{"compound": "alpha-quartz GeO2", "system": "P–Y defect pair (P_Ge–Y_Ge), charge 0, C1 symmetry, local vibrational mode: the 9th highest of 9, in a phonon gap", "method": "DFT-r2SCAN", "remark": "its lab check passed, but had no case like this", "harm. freq. [cm⁻¹]": 369}
{"compound": "HfO2", "space_group": "Pca21", "system": "O-site C (C_O), charge -2, at a 4-fold site of O, C1 symmetry, local vibrational mode: the only one", "method": "RPBE at r²SCAN's lattice", "remark": "its lab check passed, but had no case like this", "harm. freq. [cm⁻¹]": 868}
{"compound": "2H-MoS2", "space_group": "P63/mmc", "system": "F on S's site next to N on S's site, 2H polytype, at the measured lattice, charge -1, Cs symmetry, local vibrational mode: the 3rd highest of 5", "method": "DFT-PBEsol", "harm. freq. [cm⁻¹]": 555}
{"compound": "cubic In2O3", "system": "Mg–Si defect pair (Mg_In–Si_In), charge 0, C1 symmetry, local vibrational mode: the 5th highest of 6 found about its light atoms, mostly of atoms other than the defect's Si and Mg, in a phonon gap", "method": "DFT-r2SCAN", "remark": "its lab check passed, but had no case like this; the structure may be metastable in r2SCAN; further local modes may be missing; may lie within the host's longitudinal optical band", "harm. freq. [cm⁻¹]": 274, "harmonic vibrational wavenumber after ²⁴Mg → ²⁶Mg substitution of the defect Mg atom [cm⁻¹]": 274, "harmonic vibrational wavenumber after ¹⁶O → ¹⁸O isotopic substitution of one O atom near the defect [cm⁻¹]": 268}
{"compound": "a-SiO2 with 4.1 surface OH sites per nm²", "system": "band of the bend of CH bonded to two C and Hf (mixed with the C-C stretch of CH bonded to two C and Hf; the 3rd highest in wavenumber of 6 such; 2 modes per cell) at the reacting site after the step O-H* + (O)2Hf(C5H5)(NMe2)* → (O)3Hf(C5H5)* + HNMe2 (earlier: HfCp(NMe2)3 binds at O-H and loses NMe2 as HNMe2, then the grafted group loses NMe2 as HNMe2 to another O-H), in-plane cell area of 1.5 nm²", "method": "rev-vdW-DF2", "remark": "such values missed their lab check in r2SCAN+rVV10; one small patch, and a learned potential made the glass; the product may have lower forms", "intensity-weighted band centre (harmonic) [cm⁻¹]": 1054}
{"compound": "clean Ru(0001) surface", "system": "band of the W-C stretch of C bonded to O and W (2 modes per cell) at the reacting site before the step W(CO)5* → W(CO)4* + CO* (earlier: W(CO)6 dissociates at its bond to CO), in-plane cell area of 1.0 nm²", "method": "DFT-PBEsol", "remark": "such values missed their lab check in r2SCAN+rVV10", "intensity-weighted band centre (harmonic) [cm⁻¹]": 402}
{"compound": "c-BN", "system": "B self-interstitial (B_i), charge -1, Cs but nearly C2v symmetry, local vibrational mode: the 2nd highest of 3, mostly of atoms other than the defect's B", "method": "HSE06 at r²SCAN's lattice", "harm. freq. [cm⁻¹]": 1541}
{"compound": "clean Al(111) surface", "system": "band of the C-O stretch of CO bonded to Al (mixed with the C-O stretch of CO bonded to Mo; one mode per cell) at the reacting site after the step Mo(CO)6 → Mo(CO)5* + CO*, in-plane cell area of 1.1 nm²", "method": "r²SCAN+rVV10", "remark": "such values missed their lab check in r2SCAN+rVV10; the product may have lower forms", "harm. freq. [cm⁻¹]": 2050}
{"compound": "zinc-blende InP", "space_group": "F-43m", "system": "B on In's site next to interstitial H, charge -1, C3v symmetry, local vibrational mode: the 7th highest of 7 found about its light atoms, 2-fold degenerate, in a phonon gap", "method": "DFT-r2SCAN", "remark": "its lab check passed, but had no case like this; the defect has a further local mode, which wasn't calculated", "harm. freq. [cm⁻¹]": 227, "harmonic vibrational frequency with the defect's ¹¹B replaced by ¹⁰B [cm⁻¹]": 228}
{"compound": "bare Ir(111)", "system": "band of the Ir-C stretch of CH2 bonded to C and Ir (2 modes per cell) at the reacting site after the step ZnEt* → Zn* + Et* (earlier: ZnEt2 dissociates at its bond to Et), 1.0 nm² cell", "method": "r²SCAN+rVV10", "remark": "such values missed their lab check in r2SCAN+rVV10; noisy force constants; the product may have lower forms", "intensity-weighted band centre (harmonic) [cm⁻¹]": 478, "harmonic wavenumber with deuterium substituted for hydrogen [cm⁻¹]": 432}
{"compound": "β-Si3N4(0001) (NH2: 6.0 nm⁻², NH: 6.0 nm⁻²)", "system": "band of the rock of CH3 bonded to C (the higher in wavenumber of 2 such; 2 modes per cell) at the reacting site after the step Ru(dmbd)(CO)3 → Ru(dmbd)(CO)2* + CO (dmbd = 2,3-dimethylbutadiene), in-plane cell area of 1.5 nm²", "method": "DFT-PBEsol", "remark": "such values missed their lab check in r2SCAN+rVV10; the product may have lower forms", "intensity-weighted band centre (harmonic) [cm⁻¹]": 1003}
{"compound": "otherwise H-saturated Si(110) surface", "system": "band of the Si-H stretch of SiH bonded to three Si (mixed with the Ge-H stretch of GeH3 bonded to Si; 3 modes per cell) at the reacting site after the step Ge2H6(g) → GeH3* + GeH3* (at two bonded surface atoms (bare Si and bare Ge)), in-plane cell area of 1.3 nm²", "method": "DFT-PBEsol", "remark": "the product may have lower forms", "intensity-weighted band centre (harmonic) [cm⁻¹]": 2087}
{"compound": "hydroxylated (001)-oriented monoclinic ZrO2 surface with 7.5 × 10¹⁴ bridging OH/cm²", "system": "band of the O-H stretch of OH bonded to Hf and two Zr (one mode per cell) at the reacting site after the step O-H* + HfCl4 → O-HfCl3* + HCl, in-plane cell area of 1.1 nm²", "method": "r²SCAN+rVV10", "remark": "such values missed their lab check in r2SCAN+rVV10; the product may have lower forms", "harm. freq. [cm⁻¹]": 3749, "anharmonic frequency (Morse estimate) [cm⁻¹]": 3560, "harmonic wavenumber with deuterium substituted for hydrogen [cm⁻¹]": 2728}
{"compound": "zincblende GaAs", "system": "As–S defect pair (As_Ga–S_As), charge +1, C3v symmetry, local vibrational mode: the only one, 2-fold degenerate", "method": "DFT-r2SCAN", "harm. freq. [cm⁻¹]": 319, "vibrational wavenumber in the harmonic approximation using a cell with 64 sites and a single k point [cm⁻¹]": 314, "ω_harm (³²S → ³⁴S at the defect S atom) [cm⁻¹]": 312}
{"compound": "a-InGaZnO4 with 6.9 surface OH sites per nm²", "system": "band of the Ga-O stretch of O bonded to Al, Ga and In (mixed with the Al-O stretch of O bonded to Al, Ga and In; skeletal bend at In bonded to five O; one mode per cell) at the reacting site after the step O-H* + AlMe3 → O-AlMe2* + CH4, in-plane cell area of 1.2 nm²", "method": "rev-vdW-DF2", "remark": "such values missed their lab check in r2SCAN+rVV10; one small patch, and a learned potential made the glass; the product may have lower forms", "harm. freq. [cm⁻¹]": 743}
{"compound": "clean Mo(110) surface", "system": "band of the rock of CH3 bonded to N (mixed with the antisymmetric N-C stretch of CH3 bonded to N; the 4th highest in wavenumber of 4 such; one mode per cell) at the reacting site before the step NMe2* + H* → HNMe2 (earlier: HNMe2 dissociates at a bond to H), in-plane cell area of 1.1 nm²", "method": "DFT-PBEsol", "remark": "such values missed their lab check in r2SCAN+rVV10", "harm. freq. [cm⁻¹]": 992}
{"compound": "hexagonal La2O3", "space_group": "P-3m1", "system": "Si–vacancy defect pair (Si_La–V_La), charge -2, C1 but nearly Cs symmetry, local vibrational mode: the 2nd highest of 5, mainly a stretch of O-Si", "method": "HSE06 at r²SCAN's lattice", "remark": "its lab check passed, but had no case like this", "harm. freq. [cm⁻¹]": 838}
{"compound": "wurtzite GaN", "space_group": "P63mc", "system": "B on Ga's site next to Li on Ga's site, charge -1, C1 symmetry, local vibrational mode: the 3rd highest of 9, mostly of atoms other than the defect's B and Li, in a phonon gap", "method": "HSE06 at r²SCAN's lattice", "remark": "its lab check passed, but had no case like this", "harm. freq. [cm⁻¹]": 500}
{"compound": "unpassivated Ge(100) reconstructed into asymmetric dimers with p(2×2) periodicity", "system": "gain peak (mostly the symmetric C-H stretch of CH3 bonded to N) in the infrared difference spectrum (after less before, reacting groups only, field normal to the surface, 20 cm-1 line width) of the step SiMe3(NMe2) → SiMe3* + NMe2*, in-plane cell area of 1.3 nm²", "method": "r²SCAN+rVV10", "remark": "the product may have lower forms", "harm. freq. [cm⁻¹]": 2927}
{"compound": "TiN(111):O (full layer at next-N sites) with H on 1 in 3 O", "system": "loss peak (mostly the O-H stretch of OH bonded to three Ti) in the infrared difference spectrum (after less before, reacting groups only, field normal to the surface, 20 cm-1 line width) of the step O-H* + SiMe3(NMe2) → O-SiMe3* + HNMe2, in-plane cell area of 0.9 nm²", "method": "r²SCAN+rVV10", "remark": "such values missed their lab check in r2SCAN+rVV10; an idealized termination; the product may have lower forms", "harm. freq. [cm⁻¹]": 3777}
{"compound": "HfZrO4", "space_group": "Pc", "system": "N on O's site, polar orthorhombic phase, Hf and Zr in alternate (001) planes, charge +2, at a 3-fold site of O, C1 symmetry, local vibrational mode: the only one, mainly a stretch of O-N", "method": "RPBE at r²SCAN's lattice", "remark": "its lab check passed, but had no case like this", "harm. freq. [cm⁻¹]": 942}
{"compound": "hydroxylated α-Al2O3(0001) slab bearing 15.3 bridging OH per square nanometer of surface", "system": "loss peak (mostly the O-H stretch of weakly hydrogen-bonded OH bonded to two Al and Hf) in the infrared difference spectrum (after less before, reacting groups only, field normal to the surface, 20 cm-1 line width) of the step O-H* + (O)2HfCl2* → (O)3HfCl* + HCl (earlier: HfCl4 binds at O-H and loses Cl as HCl, then the grafted group loses Cl as HCl to another O-H), in-plane cell area of 1.4 nm²", "method": "r²SCAN+rVV10", "remark": "such values missed their lab check in r2SCAN+rVV10; the product may have lower forms", "harm. freq. [cm⁻¹]": 3657}
{"compound": "zincblende GaP", "space_group": "F-43m", "system": "H–H defect pair (H_i–H_i), charge 0, D2d symmetry, local vibrational mode: the highest of 3, mainly a stretch of H-H", "method": "RPBE at r²SCAN's lattice", "vibrational wavenumber in the harmonic approximation using a cell with 64 sites and a single k point [cm⁻¹]": 4028}
{"compound": "AlN(10-10), with one OH on each top Al and one H on each top N", "system": "band of the antisymmetric Al-N stretch of NH bonded to three Al (one mode per cell) at the reacting site after the step O-H* + HfCl4 → O-HfCl3* + HCl, 0.9 nm² cell", "method": "r²SCAN+rVV10", "remark": "the product may have lower forms", "harm. freq. [cm⁻¹]": 687}